First-principles data

1. Al3Pd4Zn (R3, rhombohedral): DFT (r2SCAN) bulk modulus 161 GPa
2. Ca7O39Si16 (P-3, trigonal): DFT (r2SCAN) bulk modulus 39 GPa
3. tin(IV) sulfide (SnS2) (Fd-3m, cubic): r²SCAN+rVV10 bulk modulus 47 GPa; vs expt.: SnS2 (berndtite, P-3m1): bulk modulus 29 GPa (single crystal, isothermal, linear P-V fit to 5 GPa, static compression)
4. BiNa2Tl (Fm-3m, cubic): r²SCAN+rVV10 bulk modulus 27 GPa
5. Ge9N10O3 (P6_3/m, hexagonal): DFT (r2SCAN) bulk modulus 120 GPa
6. SeO2 (P42/mbc): DFT (r2SCAN) bulk modulus 25 GPa
7. Ac4Ge3 (I-43d, cubic): DFT (r2SCAN) bulk modulus 44 GPa
8. BiCs2F6K (Fm-3m, cubic): r²SCAN+rVV10 bulk modulus 36 GPa
9. B2BeBi2O7 (P-42_1m, tetragonal): r²SCAN+rVV10 bulk modulus 176 GPa
10. Ba3S5Zr (P4/mmm, tetragonal): r²SCAN+rVV10 bulk modulus 57 GPa
11. VTcSi (P-62m): DFT (r2SCAN) bulk modulus 226 GPa
12. MgNi3O7 (R-3, rhombohedral): DFT (r2SCAN) bulk modulus 114 GPa